Computed values

Compound  Space group  System  Method  Remark  Result
BaYZn3GaO7  P63mc  electrons as charge carriers  r2SCAN with spin–orbit coupling  -  peak thermoelectric power factor per relaxation time at room temperature 2.4 ×10¹⁰ W/(m K² s); peak thermoelectric power factor per relaxation time at 600 K 6.4 ×10¹⁰ W/(m K² s); peak thermoelectric power factor per relaxation time at 900 K 12 ×10¹⁰ W/(m K² s)
NaMoF6  C2/m  -  r2SCAN+U  has imaginary modes; without LO-TO splitting  highest optical phonon frequency at Γ 684 1/cm
Ca4SbAsO  I4mm  electrons as charge carriers  HSE06 with spin–orbit coupling  -  maximum PF/τ at 600 K with a Seebeck coefficient of at least 100 μV/K in magnitude 7.3 ×10¹⁰ W/(m K² s); maximum PF/τ at 900 K with a Seebeck coefficient of at least 100 μV/K in magnitude 16 ×10¹⁰ W/(m K² s)
LaIn(AsO4)2  I-4  -  r²SCAN  -  La root mean square displacement (1D RMSD) at 298 K 0.074 Å; In root mean square displacement (1D RMSD) at 298 K 0.087 Å; As root mean square displacement (1D RMSD) at 298 K 0.074 Å; O root mean square displacement (1D RMSD) at 298 K 0.095 Å